Simulation summary

| Compound | Space group | System | Functional | Remark | Result |
|---|---|---|---|---|---|
| interstitial hydrogen near the interfaces of a HfO2/SiO2 bilayer dielectric on Si(110) | - | 3.4 Å into the Si from interface 1, the upper (110) face of Si against SiO2, bonded to 2 Si at charge +1, bonded to 1 Si at charge -1, Fermi level at the VBM of Si, against H2 molecules | HISS | one site in one model; not checked against measurements | defect formation energy E_f for q = +1 0.58 eV; defect formation energy E_f for q = 0 1.68 eV |
| rhodium silicide (RhSi) | Pnma | freestanding NW (wire axis ∥ [100], D = 0.61 nm), 12 atoms per unit cell, composition Rh6Si6, T = 300 K, transport along the wire axis | PBEsol on rescaled r2SCAN geometries | not checked against measurements; functionals differ widely on its moments | Sharvin conductance 2.47 G₀; ballistic conductance per unit cross-sectional area 0.653 ×10¹⁵ S/m²; Sharvin conductance per unit area relative to the bulk value 5.47; bulk-normalized conductivity (CRTA, same τ as bulk) 11.8 |
| the intermediate in the aqueous oxidation of the Si-Si bond of Si(OH)F-Si on an edge of a ten-atom cage cut from silicon and capped with H, as on a (100) face (a cluster model of silicon) by H2O2 with HF | - | 3 further explicit waters, etchant at 1 mol/L, its parts already together, multistep oxidation; at this point: adduct | ωB97M-V/SMD//B3LYP-D4 | - | WBI(Si–Si_leaving) 0.91; intrinsic atomic orbital (IAO) charge on the Si center 1.14 e; net atomic charge of the leaving Si from IAO population analysis -0.01 e |
| Si0.5Ge0.5(100)-(2×1), with one H on each dimer atom | - | reaction Si-H* + SiH2(NEt2)2 → Si-SiH2(NEt2)* + HNEt2 (ligand exchange on a hydrogen-ended surface), 1.22 nm² cell | r2SCAN+rVV10 | one random arrangement of the alloy | Si-Si bond length of the newly formed bond in the product 2.36 Å |
| otherwise H-covered Si(001)-2×1 | - | band of the antisymmetric deformation of GeH3 bonded to Ge (2 modes per cell) at the reacting site after the step Ge2H6(g) → Ge2H5* + H* (at the two atoms of one dimer (bare Si and bare Si)), 2.4 nm² cell | PBEsol | not checked against measurements; the product may have lower forms; rough, from few k-points | infrared intensity per cell, sum of the two in-plane polarizations 47 km/mol |
| rock-salt magnesium oxide | - | germanium substitutional on magnesium (Ge_Mg), net magnetization 0 μB (q = +2), 1 μB (q = +1) | HISS | one charge is never the lowest (negative U) | ΔQ in the one-dimensional configuration coordinate diagram (+2/+1) 1.98 amu^½ Å; largest atom displacement on changing charge state, +2/+1 0.22 Å |
| amorphous SiO2 with 4.1 OH per nm² | - | band of the Si-O stretch of OH bonded to Hf and Si (one mode per cell) at the reacting site before the step (O)2HfCl2* + H2O → (O)2HfCl(OH)* + HCl (earlier: HfCl4 binds at O-H and loses Cl as HCl, then the grafted group loses Cl as HCl to another O-H), 1.5 nm² cell | rev-vdW-DF2 | one small patch, and a learned potential made the glass | bond length averaged over the stretching bonds 1.696 Å |
| amorphous In-Ga-Zn oxide (In:Ga:Zn = 1:1:2) | - | O atom (neighbours Zn at 1.89 Å (which has 4 O), Zn at 1.91 Å (4 O), In at 2.03 Å (6 O)), defect-free, quenched sample 5, 1 eV broadening, energy scale calibrated to ZnO's measured peak | LAK with a full core hole on r2SCAN geometries | not checked against measurements; a learned potential made the glass | absolute height of the 1st of 4 peaks in the oxygen K-edge absorption spectrum 1.02 Mb; O K-edge XAS peak cross-section (peak 2 of 4) 0.68 Mb; σ_abs at the 3rd of 4 O K-edge peaks 0.48 Mb; O K-edge absorption cross section at the 4th of 4 peaks 0.45 Mb |
| CH3CH(CH3)OH* → CH3CH(CH3)O* + H* on Mo(110) precovered with 2.7 CH2CHCH2/nm² | - | 1.12 nm² of surface per periodic cell | harmonic transition-state theory on RPBE//rev-vdW-DF2 | the barrier may be too high, as the path starts above the reactants' lowest state; any barrier to entering the layer is left out; may be too fast, as any rise to the separated fragments isn't counted | decadic logarithm of the reactive sticking coefficient at 300 °C in the absence of blocking by the layer -11.1 |
| ordered Hf0.5Zr0.5O2 | Pc | carbon substitutional on oxygen next to an yttrium substitutional on hafnium (C_O–Y_Hf), polar orthorhombic phase, Hf and Zr in alternate (001) planes, charge 0, spin 1/2, on the O site with 2 Hf and 2 Zr at a mean 2.19 Å, about C1 symmetry, nucleus: Y with 7 O at 2.16 to 3.02 Å and 1 C at 2.61 Å, part of the defect, 2.61 Å from the atom with the most spin | PBEsol on HSE06 geometries | this charge is never the stable one; the isotropic part lacks core polarization | isotropic part of the ⁸⁹Y hyperfine tensor -8.55 MHz; A_dip(⁸⁹Y) (A∥ = A_iso + 2A_dip) -2.74 MHz |
| dissociation of adsorbed AlCl3 into adsorbed AlCl2 and Cl on Al/Rh-terminated RhAl(110) with 11.9 preadsorbed F atoms per nm² | - | 1.01 nm² of surface per periodic cell | harmonic transition-state theory on r2SCAN+rVV10//rev-vdW-DF2 | the same calculation in rev-vdW-DF2 missed its lab check on clean surfaces' barriers; the surface itself rearranges; the layer rearranges into a lower form than its reference; an adsorbed state may be short-lived; it may split as it lands; counts from the reactant's rearranged layer; may include a further rebuilding of the surface; may be too fast, as any rise to the separated fragments isn't counted | base-10 logarithm of the forward reaction rate constant in s⁻¹ at 200 °C 12.1; base-10 logarithm of the forward reaction rate constant in s⁻¹ at 300 °C 12.2; base-10 logarithm of the forward reaction rate constant in s⁻¹ at 400 °C 12.3 |
| hexagonal La2O3 | P-3m1 | Zr on La's site next to a vacancy of O, charge -2, spin 3/2, on the O site with 4 La at a mean 2.39 Å, about C3v symmetry, nucleus: La with 7 O at 2.36 to 2.79 Å, 3.7 Å from the atom with the most spin | HSE06 | hardly checked against measurements for such a metal; the orbital term is left out, and may be large; the isotropic part lacks core polarization | principal ¹³⁹La hyperfine coupling of smallest magnitude 50.6 MHz; ¹³⁹La A-tensor principal component (intermediate in magnitude) 50.6 MHz; ¹³⁹La A-tensor principal component (largest in magnitude) 70.5 MHz |
| Au | Fm-3m | free-standing 0.71 nm thick (111) film, 3 atomic layers, with 6.8 Cl atoms/nm² adsorbed in an ordered layer on the top face | r²SCAN | - | geometry-optimised interlayer separation (layers 1 and 2 from the top) 2.351 Å; geometry-optimised interlayer separation (layers 2 and 3 from the top) 2.408 Å |
| an interstitial O2 molecule in amorphous Ga-Zn oxide (Ga:Zn = 5:1) | - | at a site beside a void where it rests at charge 0 as a triplet O2 molecule, with O bonded to no metal, and O bonded to no metal, Fermi level at the conduction band minimum, against O2 gas | HISS | a learned potential made the glass; not checked against measurements, and a related check on crystals missed; without dispersion; one site in one model | E^f (q = 0) 1.05 eV; E^f (q = -1) -0.34 eV; E^f (q = -2) -1.65 eV |
| an O vacancy near the interface of orthorhombic HfO2(100) on amorphous SiO2 | - | 3.0 Å into the orthorhombic HfO2 from interface 2, at a site bonded to 4 Hf | HSE06 | one site in one model; this method missed its lab check; includes rebonding | ΔQ = (Σ mi ΔR_i²)^½ between charge states 0 and -2 11.0 amu^½ Å |
| amorphous In-Ga-Zn oxide (In:Ga:Zn = 2:1:1) | - | O atom (bonded to 2 In and 1 Ga; 2.65 Å from the defect) at interstitial H (charge +1; as a hydroxyl; nearest metals Zn at 2.6 Å, In at 2.7 Å, In at 3.0 Å, In at 3.0 Å and In at 3.0 Å) | LAK on r2SCAN geometries | such values missed their lab check; a learned potential made the glass; includes a lasting rearrangement of the glass | electric quadrupole coupling constant C_Q of the O-17 nucleus 3.51 MHz |
| amorphous InGaO_x (In/Ga = 1/1) | - | O atom (bonded to 1 In and 2 Ga; 3.46 Å from the defect) at interstitial H (charge +1; as a hydroxyl; nearest metals Ga at 2.4 Å, Ga at 2.4 Å, In at 2.8 Å, In at 2.9 Å and Ga at 3.0 Å) | r²SCAN | such values missed their lab check; a learned potential made the glass; includes a lasting rearrangement of the glass | electric quadrupole coupling constant C_Q of the O-17 nucleus 6.43 MHz; asymmetry parameter of the nuclear quadrupole interaction 0.22 |
| OH-terminated m-HfO2(001) (7.6 bridging OH nm⁻²) | - | F atom (in C5HF6O2; bonded to C; one of 6 alike) of reacted hexafluoroacetylacetone (enol) (split into C5HF6O2 (on Hf) and H (on O)), coverage = 0.95/nm2 | r2SCAN on r2SCAN+rVV10 geometries | other products may be lower | ground-state q_Bader(F) -0.67 e; Bader charge on F in the core-hole state, including the charge of the hole 0.07 e; Bader electron gain ΔN of the adsorbate in response to core ionization (overestimates the transferred charge) 0.09; difference between the highest and lowest initial-state F 1s shifts of like atoms 0.30 eV |
| gas-phase reaction CoCp(CO)2 + Si(OCH3)(OSiH3)3 → Co(CH3O)(CO)2 + Si(OSiH3)3(cyclo[CHCHCHCHCH]) | - | second reactant: a molecular model of a methoxy group; surface modeled: silica | ωB97M-V//ωB97X-D3(BJ) | not checked against measurements | reaction enthalpy ΔHr (298 K) 218.7 kJ mol⁻¹; Gibbs free energy of reaction at 100 °C and 1 bar 208.5 kJ mol⁻¹; Gibbs free energy of reaction at 200 °C and 1 bar 205.5 kJ mol⁻¹; Gibbs free energy of reaction at 300 °C and 1 bar 202.5 kJ mol⁻¹; Gibbs free energy of reaction at 400 °C and 1 bar 199.3 kJ mol⁻¹ |
| alpha-germanium telluride | - | gold interstitial (Au_i) | r2SCAN+rVV10 with HSE06 band edges | a lower state may be missing; spin-orbit coupling matters here, and is left out; less sure for a partly filled d or f shell; this method missed its lab check | (+1/-1) charge transition level above the VBM 0.52 eV; (+1/-1) charge transition level below the CBM 0.20 eV |
| Σ5 (310)[001] symmetric tilt grain boundary of Cu3Au-type Al3Sc with substitutional Ta on Al sites | - | 0.95 solute atoms/nm² | PBEsol | not checked against measurements | segregation energy relative to the equivalent site in bulk Al3Sc (negative if bound), most stable site -1.43 eV |
| amorphous In-Ga-Zn oxide (In:Ga:Zn = 2:3:1) | - | In atom (neighbours O at 2.07, 2.09, 2.19, 2.20 and 2.21 Å; nearest metal Ga at 3.22 Å; 1.98 Å from the defect) at an O vacancy (charge +2; the missing O was bonded to 1 In and 2 Ga; nearest metals Ga at 2.0 Å, In at 2.0 Å, Ga at 3.0 Å, Ga at 3.1 Å and Ga at 3.5 Å) | r²SCAN | such values missed their lab check, which had only other elements; a learned potential made the glass | QCC C_Q for In-115 181 MHz; asymmetry parameter of the nuclear quadrupole interaction 0.73 |
| trinickel silicide (Ni3Si) | Pm-3m | chromium diffusion by exchange with a vacancy, occupying the Ni lattice site, associated with a missing Ni atom | RPBE on r2SCAN geometries | not checked against measurements | binding energy of the solute–vacancy pair (positive values mean binding) -0.01 eV |
| transition state of the gas-phase reaction MoO2(acac)2 + SiH(NH2)3 → MoH(O)(OSi(NH2)3)(acac)2 | - | singlet path; second reactant: a molecular model of a hydride on nitride; surface modeled: silicon nitride; acac: acetylacetonate | ωB97X-D3(BJ) | - | imaginary frequency ν‡ (absolute value) 179 1/cm; Mo–Si bond length (additional bond between the reactants) 2.89 Å; MBO of the extra Mo–Si bond between the two reactants 0.25; overall charge on the first reactant's atoms by Hirshfeld (stockholder) partitioning 0.00 e |